r²SCAN predicts that ThMn2Al2 (space group No. 139) has a magnetic moment per atom of 0.00 Bohr magnetons per atom. r2SCAN+U predicts that weberite-type Ag2NiCrF7(011) (remark: may be polar) has a surface energy of 0.81 J/m². r2SCAN+U+rVV10 gives FeTaO4 (space group No. 2) an enthalpy of formation of -2.51 eV atom⁻¹. r2SCAN+U gives Ge3MoO6 (space group No. 148) an enthalpy of formation of -1.70 eV atom⁻¹. r2SCAN+rVV10 gives NaOH·H2O (space group No. 12) an enthalpy of formation of -1.28 eV atom⁻¹. In the lab, NaOH(H2O) (Pbca) shows a formation enthalpy of -732.7 kJ/mol (298 K). r2SCAN+rVV10 predicts that BaCaSi (space group No. 189) has a calculated band gap Eg of 0.00 eV. r2SCAN+rVV10 predicts that EuGe2-type SrGe2 has a magnetic moment per atom of 0.00 Bohr magnetons per atom. r2SCAN+rVV10 predicts that In2W2O5 (space group P21/c) has a density of 8.62 g/cm^3, an E_hull (compound itself excluded from the hull) of 41 meV atom⁻¹, a cohesive energy of 5.78 eV atom⁻¹ and a density of states at the Fermi level of 0.32 per eV per atom. the learned potential PET-MAD, at its own relaxed structure and not DFT's gives RuO4 (space group No. 217) a MLIP-relaxed volume of 17.63 Å^3/atom, an E_f (MLIP energies, MLIP-relaxed geometries) of -0.643 eV atom⁻¹ and an energy relative to competing phases from a machine-learning potential at its own optimized geometries of 77 meV atom⁻¹. As measured, RuO4 (phase not stated) has a formation enthalpy of -239.3 kJ/mol, or -0.496 eV/atom. r²SCAN predicts that BaLaIn4 (space group No. 51) has an atomic volume of 30.7 Å^3/atom. r²SCAN gives SrTi2H6 (space group Cmcm) an atomic volume of 14.7 Å^3/atom. r²SCAN gives CaZrWN4 (space group No. 62) a density of 5.90 g/cm^3 and a cohesive energy of 6.27 eV atom⁻¹. PET-MAD, harmonic, on a structure that the potential relaxed and DFT didn't predicts that Cu4WO5 (space group No. 8) has a MLIP-predicted lowest ω_opt(Γ) (< 0 if imaginary) of 13 cm^-1, a ML-potential frequency of the top Gamma-point phonon excluding the LO shift of 959 cm^-1, a lowest cell-doubling zone-boundary phonon frequency (MLIP, imaginary modes shown as negative) of 6 cm^-1, a frequency of the most unstable phonon mode with a machine-learned interatomic potential (negative, or 0 if all modes are stable) of 0 cm^-1, a maximum phonon frequency (machine-learning potential) of 1037 cm^-1 and an average vibrational frequency calculated with a machine-learned force field of 322 cm^-1. r2SCAN+rVV10 predicts that ZnGa2As2 (space group Pmn21) has an enthalpy of formation of -0.32 eV atom⁻¹. r²SCAN gives La6VN (space group No. 63) a maximum atomic magnetic moment μ_max of 0.81 μB, a saturation magnetic polarisation Js of 0.00 T and a magnitude of the spin polarisation P at the Fermi energy of 0.00 %. r2SCAN+rVV10 predicts that Zn4As2Se (space group No. 137) has a density of 5.65 g/cm^3, an E_hull (compound itself excluded from the hull) of 14 meV atom⁻¹ and a cohesive energy of 2.59 eV atom⁻¹. r²SCAN gives OsNbO4 (space group No. 4) a density of 8.61 g/cm^3, an E_hull (compound itself excluded from the hull) of 62 meV atom⁻¹, a cohesive energy of 6.34 eV atom⁻¹ and a density of states at the Fermi level of 0.09 per eV per atom. r²SCAN gives Ir6Ge (space group No. 139) a density of 19.18 g/cm^3, an E_hull (compound itself excluded from the hull) of 249 meV atom⁻¹, a cohesive energy of 6.51 eV atom⁻¹ and a density of states at the Fermi level of 0.95 per eV per atom. r2SCAN+U gives Ca3TiO4 (space group P-1) an incompressibility of 126 GPa. HSE predicts that La3CuS5 (space group No. 185) has a calculated band gap Eg of 2.52 eV. r2SCAN+DMFT at 600 K with J = 0 eV and a fixed double counting predicts that VMo3S8 (space group No. 187) (j: 0.0, double counting: fixed, bands: r2scan, kelvin: 600) has a minimum of the magnetic-ion character at the VBM and at the CBM (DMFT, 0 if gapless or if the gap is set by a wide band) of 0.00 %. r2SCAN+rVV10 gives Sn2Nb2O5 (space group No. 14) a density of 6.06 g/cm^3, an E_hull (compound itself excluded from the hull) of 71 meV atom⁻¹, a cohesive energy of 6.07 eV atom⁻¹ and a density of states at the Fermi level of 0.11 per eV per atom. r2SCAN+rVV10 predicts that PtIrBr7 (space group No. 65) has an enthalpy of formation of -0.05 eV atom⁻¹. r2SCAN+rVV10 predicts that CsAlSn4S10 (space group No. 2) has a shear modulus μ of 19 GPa and a tensile modulus of 48 GPa. r²SCAN predicts that CaVO3 (space group No. 11) (remark: the magnetic order is undecided) has a maximum atomic magnetic moment μ_max of 0.73 μB, a saturation magnetic polarisation Js of 0.16 T and an E(lowest non-FM order) − E(FM) of 0.0 meV per magnetic atom. r²SCAN predicts that Ba6Lu4O10(O2)3 (space group P-1) (remark: the magnetic order is undecided) has a magnetic moment per atom of 0.04 Bohr magnetons per atom. r²SCAN gives Ba2LaSnTe2 (space group P-3m1) an incompressibility of 33 GPa. r2SCAN+U predicts that Fe11O16 (space group No. 10) has a shear modulus μ of 36 GPa and a tensile modulus of 100 GPa. r²SCAN gives WSe2 (space group No. 62) a density of 8.38 g/cm^3, an E_hull (compound itself excluded from the hull) of 88 meV atom⁻¹, a cohesive energy of 4.87 eV atom⁻¹ and a density of states at the Fermi level of 0.08 per eV per atom. In experiments on WSe2 (P63/mmc), the cohesive energy is 5.13 eV per atom (heats of formation). In experiments on WSe2 (hexagonal, P63/mmc), the density is 9 g/cm³. r²SCAN predicts that ZnScO2 (space group No. 115) has a density of 4.73 g/cm^3, an E_hull (compound itself excluded from the hull) of 126 meV atom⁻¹, a cohesive energy of 5.49 eV atom⁻¹ and a density of states at the Fermi level of 0.03 per eV per atom. r²SCAN gives Cu2PtRuO5 (space group No. 65) an atomic volume of 11.5 Å^3/atom. r²SCAN predicts that NiAl2O4 (space group No. 122) has a density of 4.53 g/cm^3, an E_hull (compound itself excluded from the hull) of -10 meV atom⁻¹ and a cohesive energy of 6.02 eV atom⁻¹. Experimentally, NiAl2O4 (Fd-3m) has a density of 4.45 g/cm³ (293 K).